First-principles data

At the r2SCAN with HSE06 band edges level, a sodium monovacancy (V_Na) in Na8Ga2O7 (space group P21/c, monoclinic) (4e site at (0.16, 0.5, 0.48), most favorable growth conditions for the defect) (remark: further charges may be stable) shows a formation energy with Fermi level in mid gap of 0.58 eV.
According to r2SCAN with HSE06 band edges, a silicon-on-magnesium antisite (Si_Mg) in olivine-type Mg2SiSe4 (Wyckoff position 4a at (0, 0, 0), chemical potentials most favourable to the defect) has a formation energy with Fermi level in mid gap of 1.53 eV.